Simulation summary

| formula | symmetry | method | remark | formation enthalpy [eV atom⁻¹] |
|---|---|---|---|---|
| MgHgZn3S5 | R3m | r2SCAN+D3(BJ)-ATM+SOC | - | -1.0 |
| Sc3Zn2Sn | P4/mmm | LDA | doubtful: it includes the strain energy of another functional's geometry | -0.5 |